[DFT-r2SCAN] amorphous InGaZnO4 cooled from the melt at 3 K/ps, O atom (bonded to 2 In, 1 Ga and 1 Zn; 3.86 Å from the defect) at an O vacancy (charge 0; the missing O was bonded to 3 In and 1 Zn; nearest metals Zn at 1.7 Å, In at 1.8 Å, In at 2.6 Å, In at 3.1 Å and In at 3.3 Å) (remark: such values missed their lab check; a learned potential made the glass): ¹⁷O QCC (C_Q) = 4.35 MHz, quadrupole asymmetry parameter η = 0.69
[HSE06-D3(BJ)//r²SCAN+rVV10] Cl-covered monoclinic HfO2(-111), 9.2 Cl atoms/nm², ligand transfer Cl* + Sn(acac)2 → acac* + SnCl(acac), which hands acac to a top Hf atom (originally bonded to 4 O and 3 Cl), 1.31 nm² surface cell (remark: r2SCAN+rVV10 missed its lab check on barriers; a lower path may exist; includes the strain of a crowded layer; the saddle may be that of another motion): ΔE‡ relative to the adsorbed state = 1.06 eV, transition state energy with respect to the separated reactants = 0.12 eV, overall barrier including desorption (largest rise from any state to a later one) = 1.08 eV
[r²SCAN+rVV10] Al_3/θ-TaN(0001):NH (1 ML, on the next N sites), putative global minimum, unreacted with the surface (remark: this method missed its lab check; the program warned about an electronic state; the slab's magnetism may be an artefact; an idealized termination): energy gain per atom on clustering of isolated adatoms (positive if clustering is favorable) = -0.61 eV, energy required to detach a single atom from the cluster onto the bare surface as an isolated adatom = -1.13 eV, energy per metal atom referenced to the bulk phase of the metal = 0.35 eV, cohesive energy per atom of the adsorbed cluster, including its bonding to the surface, vs. free atoms (positive = bound) = 3.39 eV
[optB88-vdW//rev-vdW-DF2] the reaction CH3CCHCCH2* → CH3CCHCCH* + H* on Al/Ir-terminated IrAl(110) (remark: not checked against measurements): energy of reaction with all species adsorbed separately = -0.25 eV
[LAK on r²SCAN geometries] amorphous oxide with a metal composition of In:Ga:Zn = 4:2:3, Zn atom (bonded to 4 O; 2.61 Å from the defect) at interstitial H (charge -1; as a hydroxyl; nearest metals Ga at 2.4 Å, Zn at 2.6 Å, Zn at 2.8 Å, In at 2.9 Å and Ga at 3.0 Å) (remark: such values missed their lab check; a learned potential made the glass; metals trap two of the electrons, and in HSE06 such forms are almost never as stable as charge +1): ⁶⁷Zn quadrupole coupling constant (C_Q) = 18.6 MHz
[DFT-HSE06] single F-for-O substitution in an amorphous oxide with cation composition In:Ga:Zn = 10:1:1, EF = E_CBM, chemical potentials from ½F2 and ½O2, O site with bonds of 1.97 Å to Zn, 2.13 and 2.21 Å to In and 2.15 Å to Ga before substitution (remark: a learned potential made the glass; not checked against measurements; one site in one model): energy of formation for charge state +1 = -1.66 eV
[DFT-r2SCAN] wurtzite Al0.75Sc0.25N in which Be replaces 2.08% of the cations and O replaces 2.08% of the anions, zero external stress, random alloy modelled by one Al35Sc12BeN47O SQS, no domain walls (remark: the same calculation in r2SCAN+rVV10 missed its lab check): piezoelectric coefficient d33 = 14.3 pm/V, piezoelectric coefficient d31 = -5.3 pm/V, piezoelectric coefficient d15 = -2.3 pm/V, substrate-clamped piezoelectric response d33,f along c = 8.91 pm/V
[rev-vdW-DF2] cyclo-CH(SiI)CHCHCHCH/NiSi(111) (Ni/Si termination): Bader charge on the adsorbate (net) = -1.74 e, ΔΦ (after minus before adsorption) at one adsorbate per 1.16 nm² = -0.30 eV, highest harmonic wavenumber of the adsorbate = 3007 cm^-1
[rev-vdW-DF2] the reaction SiH2OC(CF3)(CHC(CF3)(O))* → SiHOC(CF3)(CHC(CF3)(O))* + H* on Ir(111) (remark: this method missed its lab check; a pose with a barely broken bond is lower; no saddle was found on the path): peak energy of the proposed reaction pathway with respect to the adsorbed reactant = 0.00 eV
[rev-vdW-DF2] reaction SiH2N(CH3)2* → N(CH3)2* + SiH2* on Ru/Si-terminated CsCl-type RuSi(110) (remark: this method missed its lab check; the saddle has no imaginary mode on a rigid slab): Ea from the adsorbed reactant = 1.17 eV
[HSE06+D3(BJ)] vacant S site near the amorphous SiO2/monolayer MoS2 interface, depth 1.5 Å in the MoS2 monolayer from interface 2, 3 Mo neighbours (remark: one site in one model): net magnetic moment (spin only) in charge state 0 = 0.00 μB, shortest distance between Mo atoms on opposite sides of the vacancy, charge state 0 = 3.08 angstrom
[TASK on r²SCAN geometries] 3C-SiC (F-43m) with Ga on 3.7% of the Si sites (1.8×10²¹ cm⁻³), periodic array of neutral dopants, at the undoped r2SCAN lattice, no spin-orbit coupling (remark: not checked against measurements; the Fermi level is uncertain): penetration of the Fermi level into the valence band = 0.200 eV, depth of the Fermi level below the CBM = 2.109 eV
[HSE06 on r²SCAN geometries] a-InZnO (In:Zn = 1:5), O atom (bonded to 4 Zn at 1.94 to 2.15 Å), sample 1, generated by quenching, no defect introduced (remark: such values missed their lab check; a learned potential made the glass): ¹⁷O QCC (C_Q) = 1.63 MHz
[r²SCAN+rVV10] amorphous SiO2 film surface with an areal OH density of 4.1/nm², reaction O-[C3H9Si]* + HfCp2Me2 → O-Hf(C5H5)2Me* + [C3H9Si]Me (HfCp2Me2 = bis(cyclopentadienyl)dimethylhafnium) at a full inhibitor layer of (dimethylamino)trimethylsilane (bound by SiMe3(NMe2) + H* → SiC3H9* + C2H7N; 2.8 per nm²), less one molecule per cell,, 1.45 nm² supercell (remark: not checked against measurements; one patch of a glass that a learned potential made; the slab has a lower form): final-state energy with products adsorbed, relative to reactants at infinite separation = -0.20 eV
[DFT (LDA)] monoclinic (P21/c) ZrO2 with Ga on 12.5% of the cation sites and compensating vacancies on 3.12% of the O sites, clamped to the polar phase's (001) plane at -2% biaxial strain, in its own lowest orientation, one quasi-random Zr28Ga4O62 cell (remark: not checked against measurements): short lattice constant of the pseudocubic cell = 4.902 angstrom, middle pseudocubic lattice parameter = 5.087 angstrom, longest pseudocubic lattice constant = 5.270 angstrom
[rev-vdW-DF2//r²SCAN+rVV10] a-MoO3 surface (4.1 OH nm⁻²) representing the native oxide of molybdenum, reaction Hf(NMe2)4 → Hf(NMe2)3* + NMe2* (Hf(NMe2)4 = tetrakis(dimethylamido)hafnium) at a full inhibitor layer of acetic acid (bound by AcOH + OH* → C2H3O2* + H2O; 4.1 per nm²), less one molecule per cell,, 1.46 nm² supercell (remark: not checked against measurements; a structure isn't fully relaxed; from a constrained structure, not a true saddle; one patch of a glass that a learned potential made; the reference layer relaxed to a lower form): ETS relative to the separated reactants = -1.13 eV, ΔE‡ shift of the TS level by the inhibitor (inhibited − uninhibited, best site on each) = -0.05 eV
[DFT-HSE06] 4H-SiC (P6_3mc), Cr dopant on a Si site, k configuration on the Si sublattice, M(q = 0) = 2 μ_B, M(q = -1) = 3 μ_B (remark: such values missed their lab check): Franck–Condon energy EFC in final charge state 0, from the ground-state geometry of initial charge state -1 = 0.40 eV, S (q = 0, from the q = -1 geometry) = 5.2, ħΩ (charge 0, 0/-1 configuration coordinate) = 70 meV, Franck–Condon energy EFC in final charge state -1, from the ground-state geometry of initial charge state 0 = 0.40 eV, S (q = -1, from the q = 0 geometry) = 5.3, ħΩ (charge -1, 0/-1 configuration coordinate) = 68 meV
[rev-vdW-DF2] loss of one H atom from adsorbed CH3 to the surface, forming CH2* and H*, on Si-terminated TiSi2 (C54) (111) (remark: not checked against measurements): energy of reaction with all species adsorbed separately = 0.33 eV
[DFT-r2SCAN] tetragonal TaAs (I4_1md), isolated 0.67 nm thick (112) slab, 6-atomic-layer slab, asymmetrically terminated, topmost layer Ta, 300 K, J ∥ [11-1] (remark: not checked against measurements; magnetic here, unlike the bulk, perhaps spuriously; functionals differ widely on its moments; very sensitive to the Fermi level): ballistic conductance per unit width G/W = 1.08 G₀/nm, conductance per unit cross-section in the ballistic limit = 0.124 ×10¹⁵ S/m², ratio of ballistic conductance per cross-sectional area to that of the bulk = 5.06, electrical conductivity normalized to the bulk value for the same constant relaxation time = 2.03, majority-spin fraction of the ballistic conductance = 47 %
[PBE0-D3(BJ)/SMD//B3LYP-D4 with 12 explicit outer waters] aqueous equilibrium [Ce(H2O)9]⁴⁺ + H2PO4⁻ ⇌ [Ce(H2PO4)(H2O)8]³⁺ + H2O, ligand, in any protonation state: phosphate (remark: the same calculation in ωB97M-V/SMD missed its lab check; the method's mean absolute error on like measurements is 2.2 log units): log10 of the association constant at 25 °C = 2.8
[scalar-relativistic PBE0] an isolated pair of neutral Na and Lu atoms, lowest electronic state found, spin-unrestricted (remark: unlike r2SCAN's): number of excess majority-spin electrons at a distance of 0.8 Å = 2, number of excess majority-spin electrons at a distance of 0.9 Å = 2, number of excess majority-spin electrons at a distance of 1 Å = 2, number of excess majority-spin electrons at a distance of 1.1 Å = 2, number of excess majority-spin electrons at a distance of 1.2 Å = 2, number of excess majority-spin electrons at a distance of 1.3 Å = 2
[DFT-HSE06] hexagonal La2O3, Mn dopant on a La site, spin-polarized, total moment 2 μB at charge state +2 and 3 μB at charge state +1 (remark: one charge is never the lowest (negative U); the carrier changes its orbital on the way; such barriers missed their lab check, and real ones can be far lower): Marcus barrier for conduction-band electron capture by the +2 charge state = 0.80 eV
[DFT-r2SCAN] WN (Pm-3m), F trapped at a vacancy of N, F next to 4 W and 8 N, including the vacancy's formation, F taken from F2 gas, removed N referred to the pure element (remark: not checked against measurements): solution energy E_sol excluding zero-point energy = -1.41 eV, dissolution energy including zero-point vibrational energy = -1.38 eV
[PBEsol on rescaled r²SCAN geometries] MoP (P-6m2), H migration by the interstitial mechanism (remark: not checked against measurements): migration barrier for 3D diffusion without ZPE correction = 1.72 eV, Em for 3D diffusion (incl. r2SCAN ZPE) = 1.73 eV
[CCSD(T)//ωB97X-D3(BJ)] SiCl3⁺ + SiH3O + 2e⁻ channel in electron ionization of gas-phase SiCl3(OSiH3) (remark: not checked against measurements): thermochemical threshold Eth(0 K) = 13.73 eV
[LDA on r²SCAN geometries] cubic Al (Fm-3m), intrinsic stacking fault (ISF) on (111), 3% compressive strain normal to the plane, including the work done against the constant normal stress (remark: not checked against measurements): fault energy per unit area = 163 mJ/m²
[ωB97M(2) with measured sublimation enthalpies and rev-vdW-DF2's formation energy of the solid] the reaction 19/3 AlI3(g) + 5 NiCl2(g) → Ni5Al3(s) + 10/3 AlCl3(g) + 19/2 I2(g) (remark: the same calculation in ωB97M-V missed its lab check): change in enthalpy on reaction, ΔH, at 298 K = -0.09 eV
[DFT-HSE06] SiO2-on-Si(001) system compressed by 1.5% along both in-plane axes, O atom (bonded to 2 Si at 1.62 to 1.65 Å with an angle of 131°; 3.1 Å from the defect's centre; 1.5 Å into the amorphous SiO2 from the interface) at a Si dangling bond (backed by three Si, a centre of the Pb family) (charge 0; spin moment 1 μB; 0.9 Å into the Si from the interface) in a stack (remark: one small model of the interface): ground-state IAO charge of O = -0.91 e
[DFT-r2SCAN] amorphous oxide with a metal composition of In:Ga:Zn = 2:1:1, O atom (bonded to 2 In, 1 Ga and 1 Zn; 3.17 Å from the defect) at an O vacancy holding one H (charge -1; as H on metal; the missing O was bonded to 1 In, 1 Ga and 2 Zn; nearest metals In at 1.8 Å, Zn at 2.0 Å, Zn at 2.3 Å, Ga at 2.7 Å and Ga at 3.5 Å) (remark: such values missed their lab check; a learned potential made the glass; it may ionize in a larger cell; metals trap two of the electrons, and in HSE06 such forms are almost never as stable as charge +1): ¹⁷O QCC (C_Q) = -1.48 MHz, quadrupole asymmetry parameter η = 0.56
[DFT-r2SCAN] orthorhombic PtSi (Pnma), isolated 1.08 nm thick (010) slab, 6 ML, T = 300 K, I ∥ [100], atomic-sphere projection: layer-resolved ballistic conductance fraction (layer 1 from the top, mixed Pt–Si plane) = 19.9 %, layer-resolved ballistic conductance fraction (layer 2 from the top, mixed Pt–Si plane) = 16.1 %, layer-resolved ballistic conductance fraction (layer 3 from the top, mixed Pt–Si plane) = 14.0 %
[r²SCAN on r²SCAN+rVV10 geometries] pristine MgO (100) facet, surface O atom (bonded to H and 5 Mg; donating an H bond to F; 0.1 Å above the adsorbate-free surface's top heavy atom) beside reacted HF (split into F (on Mg) and H (on O)), 0.71 nm⁻² coverage (remark: other products may be lower): Bader effective charge of oxygen in the ground state = -1.58 e, atoms-in-molecules (AIM) charge on O with the core vacancy present and its charge counted = -0.92 e
[r²SCAN+rVV10] short-circuited TiC(001)/KNbO3(001)/TiC(001) heterostructure with KNbO3 in the tetragonal P4mm phase, 17 cation planes thick, ending in KO, rock-salt TiC strained to fit the film, abrupt single-domain model, planes counted from the interface that the polarization points away from (remark: not checked against measurements; the electrode is strained by up to 8.1%): cation–anion polar displacement along the film normal in cation plane 13 = 0.03 angstrom, cation–anion polar displacement along the film normal in cation plane 14 = 0.05 angstrom, cation–anion polar displacement along the film normal in cation plane 15 = 0.01 angstrom, cation–anion polar displacement along the film normal in cation plane 16 = 0.04 angstrom, cation–anion polar displacement along the film normal in cation plane 17 = -0.14 angstrom